Computed values

Zr3C2 [Immm]
functional: GGA-PBEsol
bulk modulus: 169 GPa

Nb3WMo8 [Immm]
functional: MACE-MPA-0 (machine-learned potential)
bulk modulus: 301 GPa